{"compound": "O vacancy with added Cl near the interface of orthorhombic Hf0.5Zr0.5O2(100) on amorphous SiO2", "system": "0.3 Å into the orthorhombic Hf0.5Zr0.5O2 from interface 1", "method": "HISS", "remark": "one site in one model; includes a wider rearrangement of the stack; the same calculation in HSE06 missed its lab check", "(+3/+1) charge transition level above the VBM of orthorhombic Hf0.5Zr0.5O2 [eV]": 1.37, "(+1/-1) charge transition level above the VBM of orthorhombic Hf0.5Zr0.5O2 [eV]": 5.29}